Q: What does rev-vdW-DF2 give for Mo(NH)Br(ad) → Mo(NH)(ad) + Br(ad) on β-Mo2N(001) (Mo/N-terminated) (remark: this method puts whole depositions too far uphill; the program warned about an electronic state)?
A: The ΔE_rxn (species adsorbed separately) is 0.62 eV.

Q: What does r2SCAN+rVV10 give for the reaction Si (adatom) + Ga (top layer) → Si (top layer) + Ga (adatom) (an adatom's exchange into the top layer) on adsorbate-free GaSb(110) (1.58 nm² surface cell) (remark: not checked against measurements)?
A: The ΔE_rxn is -0.68 eV.